DFT results

VTi2N3 (P6_3/mmc) was studied in r²SCAN (remark: the magnetic order is undecided), where its magnetic moment equals 0.00 μB per atom.

The (11-21) surface of MoFeP (P-62m) was studied in RPBE, where its RPBE E_ads(N2, molecular) equals -0.48 eV.

MoFeO4Cl (P4/nmm) was studied in r2SCAN+U+rVV10, where its enthalpy of formation equals -1.67 eV/atom.

Ho2Si2O7 (P21/c) was studied in r²SCAN, where its density equals 6.65 g/cm^3 and its energy above the convex hull of competing phases equals 35 meV atom⁻¹. When it is measured, the density is 5.76 g/cm³ (type D (monoclinic), powder, 293 K, pycnometer).

Within HSE, Rb2SiSb2 (Ibam) is found to have a theoretical electronic band gap of 1.16 eV.

Within r²SCAN, Ta7ErO19 (P-6c2) is found to have a K0 of 202 GPa.

A neutral Fe vacancy in VFePt2 (P4/mmm) was studied in r²SCAN, where its net magnetic moment of the vacancy supercell relative to the pristine supercell equals -2.98 Bohr magnetons.

Within r²SCAN, TaBO4 (I41/a) is found to have a shear modulus μ of 160 GPa and an elastic modulus of 412 GPa.

Within r²SCAN, the (100) surface of La23TcO47F (Pm) (remark: may be polar) is found to have a surface energy γ of 0.77 J/m2.

AlReSi (P4/nmm) was studied in r²SCAN, where its shear modulus μ equals 182 GPa and its elastic modulus equals 430 GPa.

The (111) surface of ZrThSb (P4/nmm) was studied in r²SCAN, where its E_vac − EF equals 3.56 eV.

Within r²SCAN, Mg38GeO40 (P2/m) is found to have a magnetic moment of 0.00 μB per atom.

Zr5Hf2B4N4 (R3m) was studied in r²SCAN, where its enthalpy of formation equals -1.40 eV/atom.

Within r²SCAN, Hg3Ge20Si3 (Pm-3n) is found to have a magnetic moment of 0.00 μB per atom.

Within RPBE, the (0001) surface of Mg2Ti3Pd17Au6 (R-3m) (slab: large) is found to have a ΔE_H (RPBE) of 0.17 eV, an OH adsorption energy (RPBE) of 1.47 eV and an energy of adsorption of H minus that of OH using the Hammer–Hansen–Nørskov revised PBE (RPBE) functional of -1.30 eV.

Within HSE, CdRa2O3 (Imm2) is found to have a theoretical electronic band gap of 1.84 eV.

Within GGA-PBEsol, ThCr4La11N20 (P4) is found to have a K0 of 135 GPa.

Within r²SCAN, the (10-18) surface of Ta4CN3 (P6_3/mmc) is found to have an E_vac − EF of 3.91 eV.

The (0001) surface of Zr8Na2N9 (R-3m) was studied in r2SCAN+rVV10, where its surface energy γ equals 0.53 J/m2.

Cd8Te7Se (F-43m) was studied in r2SCAN+rVV10, where its density equals 5.74 g/cm^3, its energy above the convex hull of competing phases equals 7 meV atom⁻¹ and its E_coh per atom equals 2.45 eV/atom.

A neutral B vacancy defect (Vac_B) in TiHfB4 (P6/mmm) was studied in r²SCAN, where its formation energy of a vacancy of the most electronegative species equals 3.23 eV and its net magnetic moment of the vacancy supercell relative to the pristine supercell equals 0.00 Bohr magnetons.

RuCoYCaSi2 (P-4m2) was studied in r²SCAN, where its theoretical electronic band gap equals 0.00 eV.

Within r²SCAN, the (11-1) surface of Ru2O5 (C2/c) is found to have a surface energy γ of 1.11 J/m2.

Within DD-r2SCANH with spin-orbit coupling, Ga3ZnHgAs3Se2 (Cm) is found to have a theoretical electronic band gap of 1.13 eV.

The (20-25) surface of NaCdAs7O18 (R3m) was studied in r2SCAN+rVV10, where its surface energy γ equals 0.93 J/m2.

Within r²SCAN, In10MgSe10S6 (Cm) is found to have a density of 5.14 g/cm^3, an energy above the convex hull of competing phases of 34 meV atom⁻¹ and an E_coh per atom of 3.30 eV/atom.

Within r²SCAN, HfZrAl19B42 (Pm) is found to have an enthalpy of formation of -0.11 eV/atom.

Ga2PtNa (Pnma) was studied in r2SCAN+rVV10, where its shear modulus μ equals 33 GPa and its elastic modulus equals 86 GPa.

In6As2Se5S (Pm) was studied in r2SCAN+rVV10, where its volume equals 27.7 Å^3/atom.

Within r²SCAN, Hf13Eu4N21 (C2/m) is found to have a volume of 12.8 Å^3/atom.

LiVO4H2 (P2_1) was studied in r2SCAN+rVV10, where its enthalpy of formation equals -1.92 eV/atom.

Within r²SCAN, the (100) surface of Hf6Ra2N9 (P2_1/c) is found to have an E_vac − EF of 2.66 eV.